Calculated properties

Compound  Theory  Remark  ΔE for moving the solute from its most stable bulk Cu site to the segregation site (negative = downhill) [eV]
grain boundary diffusion of Ni along the Σ5 (310)[001] symmetric tilt grain boundary in fcc Cu  PBEsol  the same calculation in r2SCAN missed its lab check  0.00